Simulation summary

compound  symmetry  case  method  remark  result
amorphous phase of Ga2O3  -  reaction Ga-O + NH3 → Ga-NH2 + H-O of one molecule with one Ga-O bond, single typical site: bond length 1.84 Å, Ga under attack with 4 O neighbors, departing O with 3 Ga neighbors and angles to the bond of 114° and 114°  r²SCAN+rVV10  not checked against measurements; a learned potential made the glass; other bonds change too; the search is unsure in glasses with a metal; includes a lasting rearrangement of the glass  energy of the molecule beside the bond before it reacts (relative to the free gas and the empty glass) 0.27 eV
trigonal HfS2  P-3m1, #164  1T, tensile strain along [0001] with all other stresses allowed to relax  r²SCAN+rVV10  on a k-mesh that may miss the band edges  calculated band gap (at 10% tensile strain) 1.48 eV; calculated band gap (at 12.5% tensile strain) 1.50 eV; calculated band gap (at 15% tensile strain) 1.52 eV
In-Zn-O in the amorphous phase (In:Zn at. ratio 5:1)  -  In atom (bonded to 6 O; 3.82 Å from the defect) at an O vacancy holding two H (charge +2; as one H on metal and a hydroxyl; the missing O was bonded to 2 In and 1 Zn; nearest metals Zn at 1.9 Å, In at 2.3 Å, In at 2.5 Å, Zn at 2.7 Å and In at 3.4 Å)  r²SCAN  such values missed their lab check, which had only other elements; a learned potential made the glass  quadrupole coupling C_Q of ¹¹⁵In -113 MHz; field-gradient asymmetry η 0.75
near-interface C_O plus H in an a-SiO2/a-InGaZnO4 stack  -  d_int = 2.5 Å (in a-InGaZnO4, from interface #2)  r²SCAN  one site in one model; includes a wider rearrangement of the stack; an unsure charge correction; the passivant doesn't stay bonded at the defect; its depth differs with its charge; not checked against measurements  binding energy (positive if bound) relative to a free H atom (charge +5 before and after) 4.20 eV; binding energy (positive if bound) relative to a free H atom (Fermi level at the CBM of amorphous InGaZnO4) 2.69 eV
single Sb adatom on TiN(111) with 1 ML of O occupying the sites of the next N layer  -  unreacted adsorbed state  r²SCAN+rVV10  this method missed its lab check; an idealized termination  binding energy against the free atom (positive if bound) 0.64 eV
α-Al2O3  -  Os_Al, charge +3, spin 1, about C1 symmetry, nucleus: O with 1 Os at 1.94 Å and 3 Al at 1.94 to 2.15 Å, 1.94 Å from the atom with the most spin  r²SCAN on HSE06 geometries  -  quadrupole coupling eQVzz/h of ¹⁷O 3.44 MHz; net spin on the atom (in its Voronoi cell) 0.071 electrons
reaction Ir(CH2CHCHCH2)(Cp)* → Ir(CH2CHCHCH2)* + (Cp)* on Ir(111) precovered with 7.4 O per nm²  -  cell cross-section 1.61 nm^2  RPBE//rev-vdW-DF2  DFT didn't follow the whole path; the reactant is unbound in this method, so this means little  activation barrier from the adsorbed reactant 1.53 eV
gaseous Cr(CO)5(NH3)  -  name: amminepentacarbonylchromium  G0W0@ωB97X-D3(BJ)//ωB97X-D3(BJ)  not checked against measurements  binding energy of occupied level 13 (counted from the highest, with levels of like energy grouped) 18.5 eV; binding energy of occupied level 14 (counted from the highest, with levels of like energy grouped) 19.1 eV; binding energy of occupied level 15 (counted from the highest, with levels of like energy grouped) 29.3 eV; binding energy of occupied level 16 (counted from the highest, with levels of like energy grouped) 33.5 eV; binding energy of occupied level 17 (counted from the highest, with levels of like energy grouped) 34.3 eV